Simulation summary

* ZnNiGaO4 (space group Imma): AM05 density of states within about 0.4 eV of the Fermi level 0.282 states/eV per atom, spin polarisation near the Fermi level 62.78 %, largest spin moment on one atom 0.700 μB
* Ti6Sn2O (space group Fm-3m), neutral missing tin atom, calculated in a cell of 36 atoms: SG4 density of states within about 0.4 eV of the Fermi level 1.028 states/eV per atom
* NaOsO3 (space group Pnma), (100) facet, 8.0 Å thick film: HSEsol+SOC density of states within about 0.4 eV of the Fermi level 0.276 states/eV per atom
* Ti6O (space group C2/m), Pb substituting for Ti, 1 in 24: DFT-PBEsol density of states within about 0.4 eV of the Fermi level 0.953 states/eV per atom